Crystal; Space group; Case; Functional; Remark; Work function Φ [eV]
Fr2WOCl5; I4mm; (100) surface, 7.1 Å film; HSE06 hybrid DFT; -; 4.6
YNi4Sn6 intermetallic; I-42m, no. 121; (001) surface, 4.6 Å film; DFT (PBEsol); -; 4.4
calcium arsenide (CaAs2); P21/m, no. 11; (010) surface, 3.8 Å film; WC; -; 4.0
MgPd3Au3 intermetallic; P63/m, no. 176; (0001) surface, 9.3 Å film; DFT (PBEsol); -; 5.1
Pd2AuCu2 intermetallic; -; (001) thin film, about 9 Å thick ({110} on the underlying tetragonal axes), with Pt for the outermost Pd; HSE06 hybrid DFT; -; 5.2
niobium ruthenium boride (Nb2Ru6B); Fm-3m, no. 225; (111) surface, 13.6 Å film; r2SCAN meta-GGA; -; 5.0
Y5CuIn4 intermetallic; P4/mmm, no. 123; (110) surface, 4.9 Å film; DFT (PBEsol); -; 3.2
LuPtP; P-6m2; (11-20) surface, 10.1 Å film; DFT (PBEsol); doubtful; 4.3
Cu7Al6; R-3m; (10-11) surface, 8.3 Å film; DFT (PBEsol); -; 4.6
CoPTe (100) surface; P21/c, no. 14; 11.5 Å film; DFT (PBEsol); -; 4.7
Y3PtPd2Sn3 intermetallic; P-62m, no. 189; (10-10) surface, 19.3 Å film; r2SCAN meta-GGA; -; 3.2
Pd2ZnIn2 intermetallic; -; (100) thin film, about 10 Å thick (on the ordered crystal's own axes), with Sn for the outermost In; DFT (PBEsol); -; 4.6
S5Sc5Se (100) surface; C2/m, no. 12; 5.5 Å film; v2-sregTM; -; 3.5
rhodium palladium arsenide (RhPdAs); -; (100) thin film, about 8 Å thick (on the ordered crystal's own axes), with Co for the outermost Rh; HSE06 hybrid DFT; doubtful; 4.6
Nb3MoRu2 intermetallic; P4/mmm, no. 123; (110) surface, 6.7 Å film; DFT (PBEsol); -; 4.6
magnesium nickel hydride (MgNi2H3); Cmce, no. 64; (110) surface, 6.0 Å film; HSE06 hybrid DFT; -; 4.3
Ag3Sn4 intermetallic; C2/m, no. 12; (001) surface, 11.1 Å film; HSE06 hybrid DFT; -; 4.1
calcium iron silicide (CaFe2Si2); I4/mmm, no. 139; (101) surface, 3.6 Å film; HSE06 hybrid DFT; -; 4.9
MoCu intermetallic; P4/mmm, no. 123; (110) surface, 9.1 Å film; HISS; -; 4.0
Se4SiY5 (100) surface; I4/m, no. 87; 4.5 Å film; MS1; -; 2.7
Hf3S2SeTe3; R3, no. 146; 2D form, 4 layers; optB88-vdW; doubtful; 4.8
BaLa2Co intermetallic; P-3m1, no. 164; (11-20) surface, 8.1 Å film; DFT (PBEsol); -; 2.7
MgNi2Sb; Fm-3m; (110) surface, 6.5 Å film; r2SCAN meta-GGA; -; 4.2
Ta7Nb intermetallic; I4/mmm, no. 139; (100) surface, 7.0 Å film; DFT (PBEsol); -; 4.9
molybdenum ruthenium germanide (MoRuGe); P-6m2, no. 187; (11-20) surface, 10.5 Å film; optPBE-vdW; -; 4.8
nickel copper selenide (Ni4CuSe8); F-43m, no. 216; (001) surface, 9.9 Å film; r2SCAN+rVV10; -; 5.4
zirconium ruthenium silicide (ZrRu2Si2); I4/mmm, no. 139; (100) surface, 6.1 Å film; HSE06 hybrid DFT; -; 4.7
MgHfZn; -; (100) film, about 8 Å thick; DFT (PBEsol); -; 3.6
C2GeSnTi4 (11-20) surface; P-6m2, no. 187; 6.2 Å film; vdW-DF; -; 3.2
GeNi3Si (11-20) surface; P-6m2, no. 187; 5.7 Å film; HSE06 hybrid DFT; -; 4.9
MgZrCo intermetallic; Cmcm, no. 63; (001) surface, 11.9 Å film; HSE06 hybrid DFT; -; 3.6
RhCo3Ni2 intermetallic; P3m1, no. 156; (11-20) surface, 7.6 Å film; r2SCAN meta-GGA; -; 4.4